Q: What does HSE06-D3(BJ)//r2SCAN+rVV10 give for the etch step (*O)SiF3 + H2O(g) → *OH + SiF3(OH)(g) (H2O breaking the last Si-O back bond; once the site has reacted with 1 HF) on amorphous SiO₂ with an areal fluorine density of 4.1 atoms/nm² (at the Si that starts bonded to F at 1.56, F at 1.57, F at 1.57 and O at 1.61 Å, whose 1.61 Å bond breaks, 1.45 nm² cell) (remark: one edge is a state of the slab's back; one patch of a glass that a learned potential made; one site of one small amorphous model; the surface is metastable, as it has a lower form)?
A: The calculated energy gap Eg of the thin slab with its surface states prior to the reaction is 7.62 eV, the E_HOMO − E_vac of the slab before reaction is -9.85 eV, the E_LUMO − E_vac of the slab before reaction is -2.23 eV, the calculated thin-slab bandgap (transition state, surface states included) is 7.59 eV, the calculated post-step slab gap (thin slab, incl. surface states, free of gaseous products) is 7.54 eV and the highest occupied energy level of the slab relative to vacuum after the reaction step and removal of any gaseous product is -9.35 eV.

Task: estimate the RPBE ΔSCF on r2SCAN+rVV10 geometries result for an F atom (bonded to Al and Ru of the surface) of reacted XeF2 (split into Xe (on Ru), F (on Al) and F (on Al and Ru)) on pristine RuAl(110) (coverage 1.00 per nm²) (remark: not checked against measurements; other products may be lower).
Answer: F 1s core-level shift (CLS) from F bound to Xe in gas-phase XeF₂ after conversion to the vacuum scale by adding the adsorbate-free surface's work function -2.66 eV